DFT results

1. ordered Hf$_{0.2}$Zr$_{0.8}$Zn (P4/mmm, no. 123), uniaxial ε_[100] = +1.6%, ε$_⊥$ = 0: r2SCAN+SOC mean density of states in a window of roughly ±0.2 eV centred on E$_F$ 0.260 states/eV per atom
2. Zr2Co2Ni (Immm), +1.6% biaxial strain in the (001) plane, other dimensions held: TM mean density of states in a window of roughly ±0.2 eV centred on E$_F$ 1.176 states/eV per atom
3. Nb$_3$Cr$_2$Mo$_4$ (P$\bar{3}$m1, no. 164): r2SCAN-L (remark: doubtful) mean density of states in a window of roughly ±0.2 eV centred on E$_F$ 0.658 states/eV per atom
4. Y2Ir6B (Fm-3m): hybrid DFT (HSE06) mean density of states in a window of roughly ±0.2 eV centred on E$_F$ 0.336 states/eV per atom
5. Mo$_2$Au (I4/mmm, no. 139), at 5 gigapascals: LAK mean density of states in a window of roughly ±0.2 eV centred on E$_F$ 0.633 states/eV per atom, avg. Fermi velocity v$_F$ 5.898 10⁵ m/s
6. Tl$_2$MgH$_4$ (I4/mmm, no. 139): DFT (PBEsol) mean density of states in a window of roughly ±0.2 eV centred on E$_F$ 0.063 states/eV per atom
7. CdAsI (P21/m): r2SCAN+D3(BJ) mean density of states in a window of roughly ±0.2 eV centred on E$_F$ 0.178 states/eV per atom
8. 1T-HfTe$_2$ (P$\bar{3}$m1, no. 164), +1.6% uniaxial strain parallel to [11$\bar{2}$0]: HSE06+D3(BJ) mean density of states in a window of roughly ±0.2 eV centred on E$_F$ 0.068 states/eV per atom